Simulation summary

[r²SCAN] interfacial C in the Ir(111)/N-TaN(0001) coincidence interface (N-terminated TaN, WC structure type), most stable site, solute coverage 1 atom per 1.02 nm², 16:13 coincidence cell, 13.9° rotation, TaN strained 2.7% and 2.7% (remark: an idealized interface, with no sites tried inside the TaN): shortest C-Ir distance from the solute = 1.90 Å, shortest C-N distance from the solute = 2.57 Å, Bader charge of the C solute = -0.34 e, Voronoi volume of the C solute = 13.6 Å³
[r²SCAN] interfacial C at coincident Ir(111)/w-AlN(000-1) (N-terminated), most stable site, solute coverage 1 atom per 0.77 nm², 4:3 coincidence cell, 30° rotation, AlN strained 1% and 1% (remark: an idealized interface, with no sites tried inside the AlN): shortest C-Ir distance from the solute = 1.91 Å, Bader charge of the C solute = -0.44 e, Voronoi volume of the C solute = 11.8 Å³